Computed values

## Ge(111) surface with each topmost Ge atom bonded to one Br atom, etch step (*Ge)2GeBr2 + HBr(g) → (*Ge)GeBr3 + *GeH (HBr breaking the Ge-Ge back bond; once the site has reacted with 1 HBr), lateral cell size: 1.25 nm²
r2SCAN+rVV10 results
remark: includes the strain of a crowded layer; its k-points omit Γ, so the gap may be too wide
slab HOMO energy vs. vacuum before the reaction step: -5.82 eV
lowest unoccupied level of the slab relative to the vacuum level before reaction: -4.51 eV

## amorphous SiO2 with 1.4 free OH per nm², etch step (*O)SiF3 + HF(g) + HF(g) → *OH + HF(g) + SiF4(g) (HF breaking the last Si-O back bond, with a second HF as the proton's relay; once the site has reacted with 2 HF), at the Si that starts bonded to F at 1.56, F at 1.57, F at 1.58 and O at 1.59 Å, whose 1.59 Å bond breaks, 1.45 nm² cell
r2SCAN+rVV10 results
remark: one patch of a glass that a learned potential made; one site of one small amorphous model; the surface is metastable, as it has a lower form
slab HOMO energy vs. vacuum before the reaction step: -7.97 eV
lowest unoccupied level of the slab relative to the vacuum level before reaction: -2.32 eV
highest occupied energy level of the slab relative to vacuum after the reaction step and removal of any gaseous product: -7.46 eV
E_LUMO of the reacted slab (E_vac = 0, any gas product removed): -1.80 eV

## β-Si3N4(0001) with 6.0 NH2 and 6.0 NH per nm², etch step (*N)HfF3 + HF(g) + H2O(g) → *NH + HfF4(g) + H2O(g) (HF breaking the last Hf-N back bond, with H2O as the proton's relay; once the site has reacted with 2 HF; Hf in place of the reacting Si atom; the site also has a dative bond to *NH2), 1.50 nm² cell
r2SCAN+rVV10 results
slab HOMO energy vs. vacuum before the reaction step: -5.10 eV
lowest unoccupied level of the slab relative to the vacuum level before reaction: -0.98 eV
highest occupied energy level of the slab relative to vacuum after the reaction step and removal of any gaseous product: -4.27 eV
E_LUMO of the reacted slab (E_vac = 0, any gas product removed): -0.56 eV

## Si(110) surface with each topmost Si atom bonded to one H atom, etch step Cl2(g) → Cl (on a further Si) + Cl (on the site's own Si and its neighbour Si), with the surface's Si-Si and Si-Si parted (the first reaction of Cl2 near the Si-Si back bond of (*Si)(*SiH)2SiCl), lateral cell size: 1.25 nm²
r2SCAN+rVV10 results
remark: its k-points omit Γ, so the gap may be too wide
slab HOMO energy vs. vacuum before the reaction step: -5.47 eV
lowest unoccupied level of the slab relative to the vacuum level before reaction: -3.39 eV

## a-HfO2 at a surface coverage of 6.7 OH/nm², reaction O-H* + TiCl4 → O-TiCl3* + HCl (first ligand exchange), computational cell spanning 1.19 nm^2
r2SCAN+rVV10 results
remark: one patch of a glass that a learned potential made
slab HOMO energy vs. vacuum before reaction: -5.68 eV
slab LUMO energy relative to vacuum before the reaction step: -1.43 eV
highest occupied level of the slab relative to the vacuum level after the reaction and removal of any gaseous product: -6.37 eV
E_LUMO − E_vac of the slab after reaction, with any gaseous byproduct removed: -3.73 eV

## NH2/H-terminated GaN(10-10) (one NH2 per surface Ga, one H per surface N), reaction N-H* + GaCl3 → N-GaCl2* + HCl (first ligand exchange), computational cell spanning 0.99 nm^2
r2SCAN+rVV10 results
slab HOMO energy vs. vacuum before reaction: -5.08 eV
slab LUMO energy relative to vacuum before the reaction step: -2.52 eV
highest occupied level of the slab relative to the vacuum level after the reaction and removal of any gaseous product: -6.46 eV
E_LUMO − E_vac of the slab after reaction, with any gaseous byproduct removed: -3.89 eV

## bare (100) surface of Si0.5Ge0.5, p(2×2) reconstructed with tilted dimers, etch step SF6(g) → 2 F (each on 1 Si) + SF4 (on 1 Ge), where the SF4 is held only through its F, with no bond from its S to the surface (SF6 breaking its S-F bond), lateral cell size: 1.22 nm²
r2SCAN+rVV10 results
remark: its k-points omit Γ, so the gap may be too wide; one random arrangement of the alloy
slab HOMO energy vs. vacuum before the reaction step: -5.29 eV
lowest unoccupied level of the slab relative to the vacuum level before reaction: -4.72 eV

## NH2/OH/NH-terminated a-Si2N2O (1.7, 3.4 and 3.4 groups/nm², respectively), etch step (*O)SiF3 + H2O(g) → *OH + SiF3(OH)(g) (H2O breaking the last Si-O back bond; once the site has reacted with 2 HF; the site also has a dative bond to *NH2), at the Si that loses its 1.77 Å bond, starting from F at 1.64, 1.64, 1.67 Å, N at 1.74 Å and O at 1.77 Å, 1.18 nm² surface cell
r2SCAN+rVV10 results
remark: its edge-sharing tetrahedra may be unusually reactive; one patch of a glass that a learned potential made; one site of one small amorphous model; other bonds change too; the reference surface relaxed to a lower form; the surface is metastable, as it has a lower form
highest occupied energy level of the slab relative to vacuum after the reaction step and removal of any gaseous product: -5.04 eV
E_LUMO of the reacted slab (E_vac = 0, any gas product removed): -0.76 eV
outward surface dipole change per cell from before to after the step, with any gas-phase product removed: 0.54 e Å

## bare wurtzite ZnO(10-10), reaction ZrCl4 → ZrCl3* + Cl* (dissociative adsorption), 1.34 nm² cell
r2SCAN+rVV10 results
slab HOMO energy vs. vacuum before reaction: -5.91 eV
slab LUMO energy relative to vacuum before the reaction step: -4.68 eV
change in the slab's outward dipole per supercell on going from the initial surface to the saddle point: -0.25 e Å

## a-Ta2O5 surface with OH coverage of 4.7 nm⁻², etch step *Ta + *OH + HF(g) + NH3(g) → *Ta-F + H2O(g) + NH3(g) (HF turning OH into H2O, with NH3 as the proton's relay), at a site with one Ta that starts bonded to O at 1.88, O at 1.89, O at 1.90, O at 1.91 and O at 2.05 Å, 1.27 nm² cell
r2SCAN+rVV10 results
remark: one patch of a glass that a learned potential made; the surface is metastable, as it has a lower form
slab HOMO energy vs. vacuum before the reaction step: -6.64 eV
lowest unoccupied level of the slab relative to the vacuum level before reaction: -2.91 eV
highest occupied energy level of the slab relative to vacuum after the reaction step and removal of any gaseous product: -7.05 eV
E_LUMO of the reacted slab (E_vac = 0, any gas product removed): -3.33 eV

## pristine bixbyite Y2O3(111), etch step *OH + *OH → *O + H2O(g) (H2O forming from OH and a neighbouring OH; once the site has reacted with 2 HCl), lateral cell size: 1.94 nm²
r2SCAN+rVV10 results
remark: the initial surface may have a lower form
slab HOMO energy vs. vacuum before the reaction step: -5.82 eV
lowest unoccupied level of the slab relative to the vacuum level before reaction: -2.30 eV

## hydroxylated α-Al2O3(0001) surface bearing 15.3 bridging OH per nm², reaction O-H* + O-Y(OH)2* → (O)2Y(OH)* + H2O (condensation; following O-H* + YCp3 → O-Y(C5H5)2* + CpH and then O-Y(C5H5)2* + H2O → O-Y(C5H5)(OH)* + CpH and then O-Y(C5H5)(OH)* + H2O → O-Y(OH)2* + CpH; the grafted Y is bonded to one O and two OH of the surface), computational cell spanning 1.37 nm^2
r2SCAN+rVV10 results
slab HOMO energy vs. vacuum before reaction: -5.56 eV
slab LUMO energy relative to vacuum before the reaction step: -0.89 eV
change in the slab's outward dipole per supercell on going from the initial surface to the saddle point: -0.17 e Å

## NH2/H-terminated AlN(10-10) (one NH2 per surface Al, one H per surface N), reaction N-H* + SiH2(NEt2)2 → N-SiH2(NEt2)* + HNEt2 (first ligand exchange), computational cell spanning 0.93 nm^2
r2SCAN+rVV10 results
slab HOMO energy vs. vacuum before reaction: -5.28 eV
slab LUMO energy relative to vacuum before the reaction step: -1.14 eV
highest occupied level of the slab relative to the vacuum level after the reaction and removal of any gaseous product: -5.05 eV
E_LUMO − E_vac of the slab after reaction, with any gaseous byproduct removed: -1.14 eV

## bare surface of amorphous InGaZnO4, reaction AlMe2(OiPr) → AlMe(OiPr)* + Me* (dissociative adsorption), computational cell spanning 1.16 nm^2
r2SCAN+rVV10 results
remark: one patch of a glass that a learned potential made
slab HOMO energy vs. vacuum before reaction: -7.24 eV
slab LUMO energy relative to vacuum before the reaction step: -5.32 eV
change in the slab's outward dipole per supercell on going from the initial surface to the saddle point: 0.36 e Å